B2GP-PLYP-D3(BJ)//ωB97X-D3(BJ) predicts that the gas-phase ion-pair formation e⁻ + InH2(OH) → InH(OH)⁺ + H⁻ + e⁻ (remark: not checked against measurements) has a thermochemical threshold at 0 K of 9.43 eV.
r2SCAN-D4//ωB97X-D3(BJ) predicts that the gas-phase dipolar dissociation e⁻ + Fe(CO)5 → Fe(CO)4⁻ + CO⁺ + e⁻ (remark: not checked against measurements; the double hybrid and the other functionals disagree) has a thermochemical threshold at 0 K of 13.12 eV.
CCSD(T)//ωB97X-D3(BJ) gives the gas-phase dissociative electron attachment e⁻ + CH2Ph → Ph⁻ + CH2 (parent molecule: benzyl radical) (remark: not checked against measurements) a thermochemical threshold at 0 K of 4.12 eV.
ωB97M-V//ωB97X-D3(BJ) gives the gas-phase ion-pair formation e⁻ + GeCl(NMe2)2 → Ge(NMe2)2⁺ + Cl⁻ + e⁻ (remark: not checked against measurements) a thermochemical threshold at 0 K of 5.96 eV.
ωB97M-V//ωB97X-D3(BJ) predicts that electron-impact production of H⁺ from gaseous YH with neutral Y and 2 free electrons in the final state (remark: not checked against measurements; an atom's spin-orbit lowering may be too small) has a thermochemical threshold at 0 K of 16.25 eV.
B2GP-PLYP-D3(BJ)//ωB97X-D3(BJ) gives the dissociative (e,2e) ionization of gas-phase Nb(OH) to OH⁺ and neutral Nb (remark: not checked against measurements) a thermochemical threshold at 0 K of 17.71 eV.
PBE0-D3(BJ)//ωB97X-D3(BJ) predicts that the gas-phase dissociative electron attachment e⁻ + WCpH2 → WCpH + H⁻ (remark: not checked against measurements; a ground state's spin is unsure) has a thermochemical threshold at 0 K of 2.35 eV.
B2GP-PLYP-D3(BJ)//ωB97X-D3(BJ) predicts that the gas-phase dissociative electron attachment e⁻ + Si(nPr)F3 → Si(nPr)F2⁻ + F (remark: not checked against measurements) has a thermochemical threshold at 0 K of 5.44 eV.
B2GP-PLYP-D3(BJ)//ωB97X-D3(BJ) gives the gas-phase dissociative electron attachment e⁻ + PtF3 → PtF2⁻ + F (remark: not checked against measurements) a thermochemical threshold at 0 K of -1.05 eV.
PBE0-D3(BJ)//ωB97X-D3(BJ) gives dissociative electron ionisation of isolated SiF2(NiPr2) (products: SiF2, rearranged NiPr2⁺, 2 e⁻) (remark: not checked against measurements) a thermochemical threshold at 0 K of 7.23 eV.
PBE0-D3(BJ)//ωB97X-D3(BJ) predicts that the Cl⁻ + IrFCl⁺ ion-pair channel of gas-phase IrFCl2 under electron impact (remark: not checked against measurements) has a thermochemical threshold at 0 K of 9.12 eV.
ωB97M-V//ωB97X-D3(BJ) gives dissociative electron ionisation of isolated AlCl(NiPr2) (products: AlCl, rearranged NiPr2⁺, 2 e⁻) (remark: not checked against measurements) a thermochemical threshold at 0 K of 6.74 eV.